Computed values

We ran HSE03 on NbVAu2 in P4/mmm (+1.5% biaxial strain in the (110) plane) and found that its calculated band gap is 0.00 eV. We ran HISS on La2Au2SbP in P3m1 and found that its calculated band gap is 0.00 eV. When La3AuS6 in P-1, no. 2 (-3.6% equibiaxial strain in (001)) is calculated with rMGGAC, the calculated band gap is 1.00 eV. When HfTiSn2 in P4/mmm, no. 123 (fixed HfTiAl2 cell) is calculated with DFT-HSE06, the calculated band gap is 0.00 eV. We ran HSE12s+SOC on Zr2SSeTe2 in P3m1, no. 156 (+0.8% axial strain in the [11-20] direction) and found that its calculated band gap is 0.00 eV. We ran PBEsol+DMFT on Zr3MnO in Pm-3m and found that its calculated band gap is 0.00 eV. When PtAl7 in P2/m, no. 10 is calculated with HSEsol+SOC, the calculated band gap is 0.00 eV. When V2Ga in I4/mmm, no. 139 (fixed V2Al cell) is calculated with DFT (LDA), the calculated band gap is 0.00 eV. When stannite-type Ag2ZnGeSe4 is calculated with GW (G0W0 from r²SCAN), the calculated band gap is 0.77 eV. When TlSbF6 in R-3m (+3% shear strain between [1-100] and [11-20]) is calculated with DFT-HSE06, the calculated band gap is 5.54 eV. We ran M05-2X on CsRbK2ZnSb2 in R3m, no. 160 (fixed CsRbK2ZnAs2 cell) and found that its calculated band gap is 3.41 eV. We ran DFT-HSE06 on CaAg2S2 in P-3m1, no. 164 and found that its calculated band gap is 1.85 eV.